LaSc₄Ga₅ [P4/mmm, tetragonal] | r2SCAN | formation energy from the elements: -0.62 eV/atom
RaCuAmS₃ [Cmcm, orthorhombic] | r2SCAN | formation energy from the elements: -1.75 eV/atom
Th₆PdSb₂ [P6̄2m, hexagonal] | r2SCAN+rVV10 | formation energy from the elements: -0.67 eV/atom
Cs3Nb2OCl10 [I4/mmm] | r2SCAN+rVV10 | formation energy from the elements: -2.09 eV/atom
Au6Zn8Sn [R-3] | r2SCAN | formation energy from the elements: -0.17 eV/atom
K₃Li₂F₇ [P2/m, monoclinic] | r2SCAN | formation energy from the elements: -2.53 eV/atom
Ti₄AlSb [C2/m, monoclinic] | r2SCAN | formation energy from the elements: -0.38 eV/atom
ReSe₂Cl₁₂ [Fdd2, orthorhombic] | r2SCAN+rVV10 | formation energy from the elements: -0.67 eV/atom
Ni₄GaSn [Pmc2₁, orthorhombic] | r2SCAN | formation energy from the elements: -0.20 eV/atom
Rb₃Pu(AsO₄)₂ [C2/m, monoclinic] | r2SCAN | formation energy from the elements: -2.12 eV/atom
WFe₄Al₃ [P4/mmm, tetragonal] | r2SCAN | formation energy from the elements: -0.12 eV/atom
Ca₆Au₂P [P2₁/c, monoclinic] | r2SCAN | formation energy from the elements: -0.73 eV/atom
Fr₂SnCl₄ [I4/mmm, tetragonal] | r2SCAN+rVV10 | formation energy from the elements: -1.84 eV/atom
Hf₅MnZn₄ [P4/mmm, tetragonal] | r2SCAN | formation energy from the elements: -0.21 eV/atom
K₂BaThS₄ [P2/m, monoclinic] | r2SCAN+rVV10 | formation energy from the elements: -2.07 eV/atom
Co₃V(PO₄)₄ [Pm, monoclinic] | r2SCAN+U | formation energy from the elements: -2.09 eV/atom
Mg(VO)4(PO4)4 [P1] | r2SCAN+U | formation energy from the elements: -2.49 eV/atom
Y4Ni2Ag [Cc] | r2SCAN | formation energy from the elements: -0.23 eV/atom
Ca₂MgCu₃ [P6₃/mmc, hexagonal] | r2SCAN | formation energy from the elements: -0.03 eV/atom
Au₃InSn₂ [I4/mmm, tetragonal] | r2SCAN | formation energy from the elements: -0.13 eV/atom
Cr₂P₃ [C2/m, monoclinic] | r2SCAN | formation energy from the elements: -0.37 eV/atom
NaMnNpBr₆ [P3̄1c, trigonal] | r2SCAN+U+rVV10 | formation energy from the elements: -1.64 eV/atom
ZrZnAl₄ [Cmmm, orthorhombic] | r2SCAN | formation energy from the elements: -0.25 eV/atom
Ba₅AuP₂O [Cmc2₁, orthorhombic] | r2SCAN+rVV10 | formation energy from the elements: -1.44 eV/atom